Calculated properties

La2Pt6Zn, (0001)-oriented film, about 12 Å thick, orientation given in the ordered crystal's axes, with iridium in place of the outermost platinum by mBEEF → vacuum work function 5.6 eV
Cs2N3Br in P4/mbm by DFT (PBEsol) (remark: doubtful) → directionally averaged hole effective mass (harmonic mean) 3.093 m_0
Zr2ZnN(001) in Cmcm, slab thickness = 6.6 Å by HSE06 hybrid DFT → calculated bandgap energy 0.0 eV
TaNb2W8(001) in C2/m, slab thickness = 6.9 Å by N12 → average DOS within approximately ±0.2 eV of the Fermi level 0.933 states/eV per atom